{"formula": "reaction N2H4* → 2 NH2* on Ru(10-15) precovered with 2.2 tmm per nm²", "case": "1.35 nm² cell, tmm: trimethylenemethane", "xc": "harmonic transition-state theory on rev-vdW-DF2", "remark": "this method missed its lab check on clean surfaces' barriers; the layer has a lower arrangement that the search missed; counts from the reactant's rearranged layer; the search may have missed a lower arrangement of the layer", "common logarithm of the rate constant of the back reaction in s⁻¹ per site, at 300 °C and unit coverages": -13.3}
{"formula": "decomposition of adsorbed WOCl₄ to adsorbed WCl₄ and adsorbed O on silicon-terminated tetragonal WSi₂(112) with 14.5 extra silicon atoms preadsorbed per square nanometer", "case": "surface cell area 1.24 nm²", "xc": "harmonic transition-state theory on RPBE//rev-vdW-DF2", "remark": "the surface itself rearranges; an adsorbed state may be short-lived; the layer rearranges into a lower form than its reference; the barrier may be too high, as the path starts above the reactants' lowest state; the saddle has no imaginary mode on a rigid slab; the search may have missed a lower arrangement of the layer; further bonds break past the saddle", "common logarithm of the rate constant of the back reaction in s⁻¹ per site, at 300 °C and unit coverages": -3.9}
{"formula": "the reaction Ir(cyclo[CCH2CH2CHCHCH2CH2CH])(Cp)* → Ir(Cp)* + cyclo[CCH2CH2CHCHCH2CH2CH]* on Ir(100)", "xc": "harmonic transition-state theory on RPBE//rev-vdW-DF2", "remark": "the saddle is mainly another motion than the bond's breaking; further bonds break past the saddle", "common logarithm of the rate constant of the back reaction in s⁻¹ per site, at 300 °C and unit coverages": -1.6}
{"formula": "the reaction CH3NC(CH2)NCH2* → CH3NC(CH2)N* + CH2* on Al/Cu-terminated θ-CuAl2(101)", "xc": "harmonic transition-state theory on r2SCAN+rVV10//rev-vdW-DF2", "remark": "the same calculation in rev-vdW-DF2 missed its lab check on barriers; a lower minimum than the products' lies just after the saddle", "common logarithm of the rate constant of the back reaction in s⁻¹ per site, at 300 °C and unit coverages": -0.8}